HoS(100) (Fm-3m)/Co2Al9(001) (P21/c) junction / r2SCAN+rVV10 / interfacial work of separation: 1.78 J m⁻² / minimum atom–atom distance between film and substrate: 2.19 angstrom / work function of the film minus that of the substrate: -2.08 eV
Fm-3m Pt(110) on Pnma YScO3(100) / r2SCAN+rVV10 (remark: this method failed a lab check: work of separation) / interfacial work of separation: 1.94 J m⁻²